First-principles data

We ran DFT-r2SCAN on TaNb2Ni2Al7 (space group #8) (+3% strain along [010], no Poisson relaxation) and found that its N(E) within ~0.4 eV of E_F is 0.599 states/eV per atom, its E_strain is 11.62 meV per atom and its uniaxial stress σ (positive in tension) is 8.181 GPa.